Q: What does optB88-vdW give for InGa2BN4 (P3m1)?
A: The hole conductivity effective mass (directional harmonic mean) is 0.585 m₀.

Task: estimate the DFT-PBE result for GaSc4Y2N7 (R3m) (remark: doubtful: the gap is so narrow that the bands may be inverted).
Answer: hole conductivity effective mass (directional harmonic mean) 0.561 m₀

Task: estimate the DFT-PBE result for Pb2TiSnO6 (Pmm2) (-1.5% biaxial strain in the (100) plane).
Answer: hole conductivity effective mass (directional harmonic mean) 0.572 m₀, strain-induced change in total energy 3.857 meV per atom and direction-averaged in-plane stress σ_ip (positive for tension) -2.837 GPa

Task: estimate the DFT-PBE result for ordered Ge2.5Sn0.5N4 (I-4) (remark: doubtful).
Answer: hole conductivity effective mass (directional harmonic mean) 1.612 m₀

Task: estimate the DFT-PBE result for TiSiC2 (P-4m2).
Answer: hole conductivity effective mass (directional harmonic mean) 1.214 m₀

Q: What does DFT-PBE give for CsPbFBr2 (P4/mmm) (-0.75% uniaxial strain along [110])?
A: The hole conductivity effective mass (directional harmonic mean) is 0.232 m₀, the strain-induced change in total energy is 0.134 meV per atom and the uniaxial stress (tension positive) is -0.132 GPa.

Task: estimate the optB88-vdW result for Al2GaIn2Sb5 (Cm) (-1.5% biaxial strain parallel to (001)) (remark: doubtful: the gap is so narrow that the bands may be inverted).
Answer: hole conductivity effective mass (directional harmonic mean) 0.058 m₀

Q: What does PW91 give for NbTaNa2O6 (C2/c)?
A: The hole conductivity effective mass (directional harmonic mean) is 2.362 m₀.